According to PBE+D3(BJ), TiPtS2Se2 (P2/m) has a formation energy of -0.75 eV per atom.